Compound & Symmetry & Case & Theory & Remark & Result & experiment \\
\hline
(010)-oriented ordered CdS$_{0.6}$Se$_{0.2}$Te$_{0.2}$ surface & Imm2 & 8.5 Å thick layer & DFT-HSE06 & - & mean distance to the nearest neighbour 2.540 Å; distance between the film's outermost nuclei 7.694 Å; shortest distance between two atoms 2.484 Å & - \\
Mg2ZnS2Te & Cmc21 & - & vdW-DF2 & - & volume 27.0 Å³/atom & - \\
BaO2 & Cmce & - & DFT-HSE06 & doubtful: it includes the strain energy of another functional's geometry & energy of formation -1.91 eV/atom & BaO2 (I4/mmm): formation enthalpy -629.7 kJ/mol (298 K) \\
(001)-oriented YAgSe$_2$ surface & P$\bar{4}$2$_1$m & 8.6 Å thick layer & DFT-HSE06 & - & mean distance to the nearest neighbour 2.721 Å; distance between the film's outermost nuclei 6.812 Å; shortest distance between two atoms 2.698 Å & - \\